Computed values

Q: What does r²SCAN give for Sm6Os5Be7 (space group P63/mcm)?
A: The shear modulus is 35 GPa and the E is 94 GPa.

Q: What does HSE06, as a correction to r²SCAN+rVV10 give for Ba2Ca2Cu2Ga2O6SeS(001) (space group Pmma)?
A: The ionisation potential at the HSE06 level is 2.09 eV and the HSE06 electron affinity of the most stable surface is -0.12 eV.